DFT results

Y5BS4 [I4/m] by r2SCAN -> B_0 92 GPa
LaVF₅ [C2/c, No. 15] by r2SCAN+U -> Pugh's ratio B/G 3.15, longitudinal speed of sound 5.37 km s⁻¹, transverse elastic wave velocity v_t 2.54 km s⁻¹, average speed of sound 2.85 km s⁻¹, Θ_D 332 K, theoretical minimum κ_L 0.88 W/m·K
BaLa2In2O7 [P42/mnm] by r2SCAN -> average Bader charge of Ba 1.57 e, average Bader charge of La 2.12 e, average Bader charge of In 1.93 e, average Bader charge of O -1.38 e
Hf6CrAl2 [P-62m] by r2SCAN -> magnitude of the Cr spin magnetic moment with spin-orbit coupling 2.54 μ_B
LaPoI [Pmmn, No. 59] by r2SCAN+rVV10 -> electron effective mass along the a axis 1.1 m_0, m_e*[010] 1.2 m_0, electron mass parallel to the c-axis 1.4 m_0
Ca2Pt3AuZn4 [P-4m2] by r2SCAN -> DOS(E_F) 0.33 per eV per atom
Y₈CAs₃Te₃ [R-3m, No. 166] by r2SCAN+rVV10 -> imaginary part of the interband dielectric function at 3 eV 5.8, imaginary part of the interband dielectric function at 5 eV 8.7
TiMnIrSn [F-43m] by r2SCAN -> net magnetization 0.0 Bohr magnetons per atom
RbNaPb₂I₆ [R3, No. 146] by r2SCAN+rVV10 -> average Bader charge of Rb 0.83 e, average Bader charge of Na 0.87 e, average Bader charge of Pb 1.03 e, average Bader charge of I -0.63 e
BaMn₂FeSi₂O₉ [C2, No. 5] by r2SCAN+U -> single-crystal elastic constant C46 -12.2 GPa
Y₃Ni₇As₄ [C2/m, No. 12] by r2SCAN -> (ρλ)_max (worst transport axis) 29.1 ×10⁻¹⁶ Ω m²
Li₂BaCoO₄ [I-42m, No. 121] by r2SCAN+U -> Curie point temperature 85 K, T_MFA 110 K, θ_CW 110 K, magnon bandwidth 23 meV, spin-wave stiffness constant D 49 meV Å², A_ex 0.95 pJ/m
C14H18N2O4S [P-1] by r2SCAN+rVV10 -> S-site V_zz -1.52 ×10²¹ V/m², asymmetry parameter η of the S EFG tensor 0.20, S quadrupolar coupling constant C_Q (absolute value) 2.54 MHz, S NQR frequency ν_NQR (highest line) 1.28 MHz
TbYO2(OH)2 [Pm] by HSE06 (remark: 4f levels left out) -> theoretical bandgap energy 5.7 eV
CaAgScTe₃ [P2₁/m, No. 11] by r2SCAN+rVV10 -> b-axis hole effective mass 0.16 m_0, valence-band hole effective mass at an angle of 7° to the reciprocal axis a* 0.93 m_0, effective hole mass along a direction tilted 7° from the c axis 1.6 m_0
Ba₂ZrSe₄ [I4/mmm, No. 139] by HSE06 -> theoretical direct gap E_g^dir 1.09 eV, theoretical band-gap energy (incl. SOC) 0.88 eV
TlHg₂UI₆ [R-3, No. 148] by r2SCAN+U -> m_e* (∥ ab) 3.5 m_0, electron mass parallel to the c-axis 4.3 m_0
SmAuPb [P6₃/mmc, No. 194] by r2SCAN -> imaginary part of the interband dielectric function at 0.5 eV 50, imaginary part of the interband dielectric function at 0.75 eV 61, imaginary part of the interband dielectric function at 1 eV 35, imaginary part of the interband dielectric function at 1.25 eV 25, imaginary part of the interband dielectric function at 1.5 eV 26, imaginary part of the interband dielectric function at 2 eV 18
MnRhTeO₆ [P-31c, No. 163] by r2SCAN+U -> number of electrons in occupied 5p states per Te atom 1.2, normalized first moment of the occupied Te 5p projected density of states about E_F -6.72 eV, number of electrons in occupied 2p states per O atom 5.0, normalized first moment of the occupied O 2p projected density of states about E_F -3.99 eV
KNb₄O₆ [P4/mmm, No. 123] by r2SCAN -> (ρλ)_max (worst transport axis) 20.2 ×10⁻¹⁶ Ω m²
HfZn₂Al₅ [C2/m, No. 12] by r2SCAN -> V/N 17 A^3/atom
Nb2CrRh9 [P4/mmm] by r2SCAN -> net magnetization 0.0 Bohr magnetons per atom
V4CH3 [R-3m] by r2SCAN -> C-site V_zz 0.38 ×10²¹ V/m², asymmetry parameter η of the C EFG tensor 0.00
FeCo₃ [Pmma, No. 51] by r2SCAN -> Fe atomic magnetic moment μ(Fe) 2.94 μ_B
KCaBiF₆ [P-6, No. 174] by r2SCAN shifted to the HSE06 gap -> long-wavelength index of refraction 1.65, optical permittivity ε_opt 2.73, real refractive index (589 nm) 1.67, double refraction at long wavelengths 0.016, optical birefringence at 589 nm 0.017, Abbe value 52
Mn8Ge [Fmmm] by r2SCAN -> average Bader charge of Mn 0.12 e, average Bader charge of Ge -0.96 e
CaSc₂Pd₉ [P4/mmm, No. 123] by r2SCAN -> imaginary part of the interband dielectric function at 3 eV 12, imaginary part of the interband dielectric function at 5 eV 7.2
TlOsF₆ [R-3m, No. 166] by r2SCAN -> Néel temperature T_N 2.9 K, T_MFA 7.1 K, θ_CW -14 K
Cu4TeSeS2 [I-4] by r2SCAN -> DOS(E_F) 0.71 per eV per atom
GdRu₄B₄ [I4₁/acd, No. 142] by r2SCAN -> Gd-site V_zz -5.87 ×10²¹ V/m², asymmetry parameter η of the Gd EFG tensor 0.29, Gd quadrupolar coupling constant C_Q (absolute value) 180 MHz, Gd NQR frequency ν_NQR (highest line) 91.4 MHz, Ru-site V_zz -5.66 ×10²¹ V/m², asymmetry parameter η of the Ru EFG tensor 0.82
V₅Rh₆Si [Immm, No. 71] by r2SCAN -> average QTAIM atomic volume of V 9.9 Å³, average QTAIM atomic volume of Rh 16.9 Å³, average QTAIM atomic volume of Si 10.1 Å³
Mg₁₄MnSb [P-6m2, No. 187] by r2SCAN -> magnitude of the Mn spin magnetic moment with spin-orbit coupling 4.21 μ_B